Calculated properties

transition state 1 in the aqueous-phase Ge–O scission of the GeO2 model cluster Ge(OH)3-OGe(OH)3 by HBr, 3 further explicit waters, etchant at 1 mol/L, its parts already together, associative path; at this point: Ge-Br forms
functional: ωB97M-V/SMD//B3LYP-D4
Ge–O(leaving group) Wiberg bond index: 0.66
IAO charge on the central Ge atom: 1.70 e
leaving-oxygen IAO charge: -0.91 e
forming-bond Ge–Br Wiberg index: 0.22

second intermediate in the aqueous cleavage of the Ge-O bond of Ge(OH)2F-OSiH3 (a cluster model of SiGe's oxide) by HCl, 3 further explicit waters, etchant at 1 mol/L, its parts already together, associative path; at this point: adduct
functional: ωB97M-V/SMD//B3LYP-D4
Ge–O(leaving group) Wiberg bond index: 0.40
IAO charge on the central Ge atom: 1.63 e
leaving-oxygen IAO charge: -0.84 e
Wiberg bond index (WBI) for the new Ge-Cl bond: 0.82

the first transition state in the aqueous cleavage of the Ge-O bond of GeCl2(OH)-OGeH3 (a cluster model of GeO2) by acid hydrolysis with H3O⁺, 3 further explicit waters, etchant at 1 mol/L, associative path; at this point: Ge-O forms
functional: ωB97M-V/SMD//B3LYP-D4
Ge–O(leaving group) Wiberg bond index: 0.83
IAO charge on the central Ge atom: 1.43 e
leaving-oxygen IAO charge: -0.89 e
forming-bond Ge–O Wiberg index: 0.09

intermediate in the aqueous cleavage of the Ge-O bond of GeH2(GeH3)-OH (a cluster model of germanium) by HCl, 3 further explicit waters, etchant at 1 mol/L, its parts already together, associative path; at this point: adduct
functional: ωB97M-V/SMD//B3LYP-D4
Ge–O(leaving group) Wiberg bond index: 0.22
IAO charge on the central Ge atom: 0.52 e
leaving-oxygen IAO charge: -0.74 e
Wiberg bond index (WBI) for the new Ge-Cl bond: 0.57